Calculated properties

formula; symmetry; system; functional; remark; result
Al2AsSb; P3m1, trigonal; +2% uniaxial deformation along [1-100]; r2SCAN; -; lowest zone-center optical phonon frequency (negative if imaginary) 45.35 cm^-1
V3AgO6; P2; -; PBE+U; -; "lattice constant a 5.133 Å; lattice constant b 9.179 Å; lattice parameter c 6.518 Å; interaxial angle β in the conventional cell 105.2 degrees"
Zn2HfSnO6 (zinc hafnium tin oxide); R3, rhombohedral; ε_biax = -1.2% in the (11-20) plane; PBEsol; -; perpendicular strain ε_⊥ along the (11-20) normal 1.063 %
GaAlAs2 (gallium aluminum arsenide); P3m1, trigonal; -; PBE; -; "volumetric mass density 4.326 g/cc; average nearest-neighbor distance 2.483 Å; lattice constant a 4.050 Å; lattice parameter c 6.662 Å; ⟨d⟩ from the As site to its 4 NNs 2.486 Å"
MgPbZr2S6 (magnesium lead zirconium sulfide); Pmm2, orthorhombic; ε_biax = -0.5% in the (100) plane; PBEsol; -; "energy difference ΔE with respect to the unstrained lattice 0.322 meV per atom; average in-plane stress (tensile positive) -0.377 GPa"
NbTi3O8 (niobium titanium oxide); C2/m, monoclinic; ε_biax = -2.4% in the (100) plane; r2SCAN; doubtful: the average over energy may be far from the value at the Fermi level itself, and can even change the other way; DOS within ~0.4 eV of E_F 0.335 states/eV per atom
InGaAlAs3 (indium gallium aluminum arsenide); P3m1, trigonal; -; PBE; -; average volume per atom 25.7 Å³ per atom
Mg3Zn2O5 (magnesium zinc oxide); R-3m, rhombohedral; -; PBEsol; doubtful; hole eff. mass (directional harmonic avg.) 1.183 m_e